trigonal ordered In₀.₈₇₅Ga₀.₁₂₅Te₀.₃₇₅Se₀.₆₂₅ (No. 156), neutral Te_In center (site 2 of 7), supercell of 48 atoms | r²SCAN+rVV10 | net spin moment of the cell: 1 μB | largest spin moment on one atom: 0.356 μB
orthorhombic SrIn₂Bi(1 0 0) surface (No. 59), film thickness 7.3 Å | GGA-PBEsol (remark: doubtful) | density of states within about 0.2 eV of the Fermi level: 0.244 states/eV per atom
Hf3PtS8 (C2/m), As substituting for S (site 3 of 4), 1 in 24 | PBEsol+SOC | net spin moment of the cell: 0.958 μB | largest spin moment on one atom: 0.239 μB | largest orbital moment on one atom, in size: 0.015 μB
trigonal RbPtO₆I(112̄0) surface (No. 149), film thickness 7.8 Å | vdW-DF2 (remark: doubtful: it includes the strain energy of another functional's geometry) | surface energy: 0.63 J/m2
trigonal Pt₂PdNi₃ (No. 156) | EAM (force field) | bulk modulus: 179 GPa
orthorhombic ZrPtGa₂ (No. 62), neutral v_Ga center (next to 3 Ga, 2 Pt and 4 Zr), supercell of 32 atoms | r²SCAN | mean outward shift of the defect site's first shell of neighbours: -0.097 Å | largest shift of a host atom: 0.160 Å
orthorhombic V₃W₃Cr₂ (No. 71) | GGA-PBEsol | energy of formation: -0.06 eV/atom
monoclinic CaCu₁₂ (No. 12), neutral v_Cu center (site 3 of 3), calcium-rich, 26 atoms/cell | SOGGA (remark: doubtful: it includes the strain energy of another functional's geometry) | defect formation energy: 1.23 eV
aluminum trichloride, Pb_Al center in a sheet, on 1 of 8 sublattice sites | GGA-PBEsol | substitution energy: 3.58 eV
ScZrPd4Ga2 (P-6m2), Ag substituting for Pd (next to 3 Ga, 4 Pd, 3 Sc and 1 Zr), 1 in 16 | r²SCAN+SOC | density of states within about 0.4 eV of the Fermi level: 0.529 states/eV per atom
MgHfZrAg, (110) film, ~9 Å thick | LDA | work function: 4.00 eV
tetragonal LaRu₂GeSi (No. 107) | GGA-PBEsol | lowest optical phonon at the zone centre (negative if imaginary): 117.2 cm⁻¹
rhombohedral La₂Ru₃Ni (No. 166), neutral Ru_La center, supercell size: 24 atoms, reference: pure elements | GGA-PBEsol | defect formation energy: 3.08 eV
monoclinic Mg₃GaAlN₄ (No. 9), neutral v_Mg center (site 3 of 3), supercell size: 36 atoms, reference: pure elements | r²SCAN | defect formation energy: 4.13 eV
AgSbSe3 (C2/m) | PET-OMat-S (machine-learned potential) | shear modulus (Hill average): 10.79 GPa | Young's modulus (Hill average): 28.87 GPa | Poisson's ratio (Hill average): 0.337 | longitudinal speed of sound in a polycrystal: 2.827 km/s | transverse speed of sound in a polycrystal: 1.401 km/s | elastic Debye temperature: 153.8 K
B8 aluminium phosphide, As_Al center, on 1 of 18 sublattice sites | mBEEF | density of states within about 0.4 eV of the Fermi level: 0.139 states/eV per atom